Simulation summary

transition-state theory on r2SCAN+rVV10 (no better than guessing on published processes) run on bare Mo(110) versus amorphous SiO2 with 4.1 OH per nm², initial uptake of Mo(CO)6 after the inhibitor butylamine (100 Pa; a full layer wherever it stays), precursor at 10 Pa (remark: this method missed its lab check on sticking probabilities; first steps on ideal surfaces, not a film's selectivity; one patch of a glass that a learned potential made; the slab has a lower form; this approach missed its lab check on selectivity) finished: decadic logarithm of the uptake rate ratio r(Mo(110))/r(SiO2) at 150 °C = -28.4